At the LDA level, arsenic replacing tin in SnFe3 (space group Fm-3m, No. 225) (1 in 8) shows an electronic DOS in a window of about ±0.4 eV centered on the Fermi energy of 0.933 states/eV per atom, a DOS spin polarization near E_F of -24.34 %, a total magnetic moment per cell of 45.85 μB and a largest atomic spin magnetic moment of 2.535 μB.

At the r2SCAN level, MoW3Si8 (space group P2/m, No. 10) shows an electronic DOS in a window of about ±0.4 eV centered on the Fermi energy of 0.100 states/eV per atom.

At the PBE level, a neutral aluminum-site vacancy in AlInAsSb (space group R3m, No. 160) (28-atom cell) shows an electronic DOS in a window of about ±0.4 eV centered on the Fermi energy of 0.403 states/eV per atom.

According to PBEsol, W2NbO8 (space group Amm2, No. 38) has an electronic DOS in a window of about ±0.4 eV centered on the Fermi energy of 0.170 states/eV per atom.

At the PBE level, a neutral indium-site vacancy in Sn2InCuO6 (space group R3, No. 146) (40-atom cell) shows an electronic DOS in a window of about ±0.4 eV centered on the Fermi energy of 0.352 states/eV per atom.

At the r2SCAN level, a neutral gold-on-indium antisite in Ga2InAu2 (space group P63/mmc, No. 194) (30-atom cell) shows an electronic DOS in a window of about ±0.4 eV centered on the Fermi energy of 0.327 states/eV per atom.

At the r2SCAN+D3(BJ)-ATM level, beta1-AlCu3 shows an electronic DOS in a window of about ±0.4 eV centered on the Fermi energy of 0.262 states/eV per atom.

According to PBEsol, Si substituting for Al in CoAl (space group P213) (25% Si) has an electronic DOS in a window of about ±0.4 eV centered on the Fermi energy of 0.854 states/eV per atom.

According to optB88-vdW, a neutral zirconium-on-strontium antisite in NbZrSrBaO6 (space group F-43m, No. 216) (40-atom cell) has an electronic DOS in a window of about ±0.4 eV centered on the Fermi energy of 0.346 states/eV per atom.

At the vdW-DF-cx level, tantalum replacing tungsten (site 2 of 4) in Re3W4 (space group I4mm, No. 107) (12.5% Ta) shows an electronic DOS in a window of about ±0.4 eV centered on the Fermi energy of 0.752 states/eV per atom.

At the LDA level, Ir3V (space group I4/mmm, No. 139) shows an electronic DOS in a window of about ±0.4 eV centered on the Fermi energy of 0.811 states/eV per atom.

At the r2SCAN level, lithium replacing iron in a sheet of FeS (5.56% Li) shows an electronic DOS in a window of about ±0.4 eV centered on the Fermi energy of 0.483 states/eV per atom.

According to LDA, Mn (space group Fm-3m, No. 225) (remark: doubtful) has an electronic DOS in a window of about ±0.4 eV centered on the Fermi energy of 1.416 states/eV per atom, an isotropic shear modulus μ (Hill approximation) of 145.4 GPa, a Hill Young's modulus E_H of 380.8 GPa, a stiffness matrix element C11 of 459.8 GPa, a stiffness matrix element C12 of 268.7 GPa and a stiffness matrix element C44 of 192.7 GPa. In experiments on Mn (I-43m), the shear modulus is 80 GPa. In experiments on Mn (α, complex cubic, I-43m), the Young's modulus is 200 GPa.

According to PBEsol, NbWAl6 (space group Cmmm) has an electronic DOS in a window of about ±0.4 eV centered on the Fermi energy of 0.345 states/eV per atom.

According to LDA, a neutral zinc-on-palladium antisite in ZnPd (space group R-3m, No. 166) (32-atom cell) has an electronic DOS in a window of about ±0.4 eV centered on the Fermi energy of 0.359 states/eV per atom.

According to r2SCAN, a neutral niobium-on-tantalum antisite (site 4 of 5) in NbTa5N6 (space group Pm, No. 6) (24-atom cell) has an electronic DOS in a window of about ±0.4 eV centered on the Fermi energy of 0.104 states/eV per atom.